## Cs4PdBr2 (space group Cmmm)
r²SCAN+rVV10 results
formation energy: -1.1 eV per atom

## ErNi2B2 (space group C2/c)
GGA-PBE results
formation energy: -0.6 eV per atom

## KAu3Ga2 (space group P6/mmm)
r²SCAN results
formation energy: -0.3 eV per atom

## Co2Si-type Sr2Ge
GGA-PBE results
formation energy: -0.5 eV per atom

## ThTi2N4 (space group C2/c)
r²SCAN results
formation energy: -1.7 eV per atom

## Au3SBr (space group R3m)
r²SCAN+rVV10 results
formation energy: 0.1 eV per atom

## Li2CdSiS4 (space group I-4)
HSE results
formation energy: -1.1 eV per atom

## Rh2TlBi (space group P-6m2)
r²SCAN results
formation energy: -0.1 eV per atom